Formula & Space group & Functional & Remark & Direct absorption onset at α = 1 μm⁻¹ [eV] & Calculated absorption onset relative to the band gap [eV] & Direct absorption onset at α = 10 μm⁻¹ [eV] & Direct contribution to the absorption coefficient at 589 nm [per μm] & Ideal PCE at 0.5 μm absorber thickness (direct transitions only) [%] \\
\hline
PbZrSiO5 & #15 & r2SCAN shifted to the HSE06 gap with spin–orbit coupling & - & 4.59 & 0.28 & 4.83 & 0.00 & 0.0 \\
RbHoMgCl6 & #163 & r2SCAN+rVV10 shifted to the HSE06 gap & 4f levels left out & 6.93 & 0.05 & 7.02 & 0.00 & 0.0 \\
Rb4KReO6 & #12 & r2SCAN shifted to the HSE06 gap & - & 4.02 & 0.31 & 4.35 & 0.00 & 0.0 \\
Sr3ZnCoO6 & #15 & r2SCAN+U shifted to the HSE06 gap & - & 3.06 & 0.19 & 3.52 & 0.00 & 3.8 \\